Simulation summary

At the r²SCAN+U level, CoV₃Sb₂P₆O₂₄ (space group P1, no. 1) shows a magnetization M of 0.22 μB per atom. According to r2SCAN meta-GGA, Sn₂Au₄Sb (space group P2₁/m, no. 11) has a calculated band gap with SOC of 0.00 eV.